Calculations on F on C's site next to P on C's site in 4H-SiC (P63mc) (4H polytype, charge +1, spin 1/2, on the quasi-cubic site of C and the quasi-cubic site of C, about C1 symmetry, nucleus: Si with 2 C at 1.86 to 1.89 Å, 1 P at 2.24 Å and 1 Si at 2.48 Å, 3.19 Å from the atom with the most spin) with r2SCAN on HSE06 geometries yield a net spin on the atom (in its Voronoi cell) of 0.075 electrons. With r2SCAN+rVV10, we obtain for the band of the antisymmetric N-C stretch of CH3 bonded to N (mixed with the rock of CH3 bonded to N; one mode per cell) at the reacting site after the step SiMe3* → SiMe2* + Me* (earlier: SiMe3(NMe2) dissociates at its bond to NMe2) on clean Ru(0001) surface (in-plane cell area of 1.0 nm²) (remark: the product may have lower forms) a mean length of the stretching bonds of 1.462 Å, a Cartesian force constant between the bond's two atoms (along the bond) of 18.4 eV/Å² and a share of the named motion in the band of 59 %. With HSE06, we obtain for the (Mg(Al)–Si(Al)) defect complex in alpha-Al2O3 (R-3c) (ground-state structure at each charge state q) (remark: not checked against measurements) a relaxation volume (charge +1, Fermi level at the valence band top) of 2.6 Å³ and a relaxation volume (charge +1, Fermi level at the conduction band bottom) of 10.8 Å³. Calculations on the reaction N (adatom) + Sb (top layer) → N (top layer) + Sb (adatom) (incorporation of an adatom) on clean Sb-terminated Si(001)-(2×1) (A = 2.36 nm² per surface cell) with HSE06-D3(BJ)//r2SCAN+rVV10 (remark: not checked against measurements; includes a rearrangement of the surface) yield an incorporation energy (negative if favourable) of -2.20 eV. With r2SCAN on HSE06 geometries, we obtain for the Bi(Hf) defect in HfSiO4 (I4_1/amd) (charge 0, spin 1/2, about D2d symmetry, nucleus: O with 1 Si at 1.62 Å and 2 Hf at 2.09 to 2.29 Å, 4.57 Å from the atom with the most spin, mean of 4 alike) (remark: the sign means little, as η is near 1) a quadrupole coupling eQVzz/h of ¹⁷O of -2.66 MHz. With transition-state theory on HSE06-D3(BJ)//r2SCAN+rVV10, we obtain for the etch step PF3(g) → F (on 1 Ni) + PF2 (on 1 O), which forms POF2, where the POF2 is held as an anion (PF3 breaking its P-F bond) on clean NiO(100) slab (surface area of 1.38 nm² per cell) (remark: not checked against measurements; no Hubbard U) a log10 of the rate of crossing the barrier in s⁻¹ (from the gas at 1 Torr, per free site, 25 °C) of -3.0, a log10 of the rate of crossing the barrier in s⁻¹ (from the gas at 1 Torr, per free site, 250 °C) of -1.1, a log10 of the rate of crossing the barrier in s⁻¹ (from the gas at 1 Torr, per free site, 600 °C) of 0.1, a log10 of the rate constant of crossing the barrier in s⁻¹ (from an intermediate, 25 °C) of -4.2, a log10 of the rate constant of crossing the barrier in s⁻¹ (from an intermediate, 250 °C) of 3.5 and a log10 of the rate constant of crossing the barrier in s⁻¹ (from an intermediate, 600 °C) of 7.5. With r2SCAN + transition-state theory with a kT/h prefactor, we obtain for a silicon dangling bond with C_2O back-bonds near the interface of a SiO2 layer on 3C-SiC(001) (0.8 Å into the 3C-SiC from interface 1, total charge +1, reaction: Si-H + H in a bond of the channel → bare Si + H2) (remark: one path at one site in one model; the bonds that change differ from those named; more than one step, with one saddle converged; the same calculation in HSE06 missed its lab check) a log10 of the zero-point-corrected forward rate per second (at 125 °C) of -3.3, a log10 of the zero-point-corrected forward rate per second (at 400 °C) of 3.5, a log10 of the zero-point-corrected reverse rate per second (at 125 °C) of -4.9 and a log10 of the zero-point-corrected reverse rate per second (at 400 °C) of 2.6. Calculations on Pca2₁ ZrO2 with 6.25% Al on cation sites and 3.12% H on anion sites (relaxed lattice parameters and positions (zero stress), one Zr30Al2O62H2 SQS, no configurational averaging) with PBEsol yield a mean static permittivity (at fixed strain) of 26.3, a static permittivity along the long axis a (at fixed strain) of 21.8, a static permittivity along b (at fixed strain) of 28.4 and a static permittivity along the polar axis c (at fixed strain) of 28.8. With r2SCAN, we obtain for a Zn atom (bonded to 5 O; 3.81 Å from the defect) at an O vacancy with one H 2.2 Å away (charge -1; as H on metal; the missing O was bonded to 4 Zn; the metals nearest to the vacant site are Zn at 1.6 Å, Zn at 1.6 Å, Zn at 1.9 Å, Zn at 2.3 Å and Zn at 3.4 Å) in a-In-Zn-O (cation ratio In:Zn = 1:5) (remark: such values missed their lab check; a learned potential made the glass; it may ionize in a larger cell; metals trap two of the electrons, and in HSE06 such forms are almost never as stable as charge +1; the sign means little, as η is near 1) a quadrupole coupling C_Q of ⁶⁷Zn of -7.7 MHz and a field-gradient asymmetry η of 0.91. Calculations on a Si atom (bonded to 1 N at 1.80 Å and 3 Si at 2.29 to 2.45 Å; 1.0 Å from the defect's centre; 1.3 Å into the amorphous Si4O5N2 from the interface) at an N vacancy (charge -1; 1.6 Å into the amorphous Si4O5N2 from the interface) in a stack of Si4O5N2 on Si(001) with PBEsol ΔSCF on HSE06 geometries (remark: atoms' shifts narrowly missed their lab check; one small model of the interface; the frozen core made Si's shifts 12% too large in test molecules) yield a final-state (screening) part of the Si 2p shift (relative to the same atom without the defect) of -0.48 eV. With r2SCAN, we obtain for the recoil ejection of Si from the surface of a-SiO2 with surface Si–CH3 groups (4.1 nm⁻²) (outward normal impulse on the silicon atom, bound to the surface via 4 oxygen neighbors and recessed 5.60 Å from the highest atom, 1.45 nm² simulation cell at 0 K) (remark: not checked against measurements; a learned potential made the glass) a frozen-atom removal energy (to take neutral Si far away with every atom frozen) of 21.27 eV. With HISS, we obtain for the (N(O)–Ta(Hf)) defect complex in monoclinic HfO2 (P2_1/c) (at the O site with 4 Hf neighbors (average distance 2.20 Å), spin moment 1 μB in the +1 charge state and 0 μB in the 0 charge state, with the +1 charge state in a metastable structure) (remark: one charge is never the lowest (negative U); the host also self-traps holes; such values missed their lab check) a vertical emission energy if radiative (hole capture at charge 0) of 0.51 eV and a vertical photoionization energy (hole release from charge +1) of 3.25 eV.